According to CHGNet 0.3.0 (machine-learned potential), rhombohedral N5 V3 Zr2 (space group R3̄m, No. 166) (-2.25% axial strain along [0001] at fixed cross-section) has an E_strained − E_unstrained of 4.313 meV/atom and a uniaxial stress σ (positive in tension) of -5.878 GPa.

At the MACE-MPA-0+D3(BJ) (machine-learned potential) level, triclinic Cu1 F8 Na4 Pd1 (space group P1̄, No. 2) ((001) plane strained biaxially by +1.2%) shows an E_strained − E_unstrained of 0.805 meV/atom and an avg. in-plane stress (+ = tension) of 0.811 GPa.

At the GGA-PBE level, monoclinic Ga1 Mg10 Tl1 (space group C2, No. 5) ((001) plane strained biaxially by -4.5%) (remark: doubtful) shows an E_strained − E_unstrained of 15.96 meV/atom.

At the PBE+D3 level, Janus SnSSe ((0001) plane strained biaxially by +1.6%) shows an E_strained − E_unstrained of 4.292 meV/atom and an avg. in-plane stress (+ = tension) of 1.694 GPa.

According to r2SCAN+rVV10, trigonal Ga2 Si1 Te1 (space group P3m1, No. 156) ((0001) plane strained biaxially by +1%) has an E_strained − E_unstrained of 2.254 meV/atom and an avg. in-plane stress (+ = tension) of 1.370 GPa.

At the GGA-PBEsol level, rhombohedral ordered Sn₀.₂Si₀.₃Ge₀.₅ (space group R3m, No. 160) (+2.25% shear, axes [010] and [001]) shows an E_strained − E_unstrained of 1.520 meV/atom and a shearing stress (τ) of 0.906 GPa.

According to GGA-PBEsol, Si2N2O (space group Cmc21) (+3.6% biaxial strain in the (010) plane, other dimensions held) has an E_strained − E_unstrained of 35.80 meV/atom and an avg. in-plane stress (+ = tension) of 13.29 GPa.

At the GGA-PBEsol level, Al1 N1 ((0001) plane strained biaxially by +0.75%) shows an E_strained − E_unstrained of 1.618 meV/atom and an avg. in-plane stress (+ = tension) of 3.276 GPa.